| formula | case | method | remark | Ru 3d5/2 XPS peak position on a Fermi-referenced binding-energy scale calibrated with one measured line [eV] | XPS chemical shift of Ru 3d5/2 from the substrate component [eV] |
|---|---|---|---|---|---|
| bare Ru(0001) | surface Ru atom (bonded to 9 Ru, and to Si of the adsorbate; level with the adsorbate-free surface's top heavy atom) beside reacted SiMeCl3 (split into CH3Cl2Si (on Ru) and Cl (on Ru)), coverage 0.99 per nm² | RPBE ΔSCF on r2SCAN+rVV10 geometries | its lab check passed, but had no case like this; other products may be lower | 279.59 | -0.40 |